Task: estimate the ωB97M-V/SMD//B3LYP-D4 result for the earliest intermediate in the H₂O₂ oxidation, in water, of the Ge-Sn linkage of the GeSn cluster model GeF₃-SnH₃ (3 further explicit waters, etchant at 1 mol/L, multistep oxidation; at this point: adduct).
Answer: Wiberg bond index (WBI) for the Ge-Sn bond to the departing group 0.83, IAO charge on the central Ge atom 1.33 e, charge of the departing Sn atom in the intrinsic atomic orbital basis 0.68 e and Wiberg index of the Ge–O bond just formed 0.30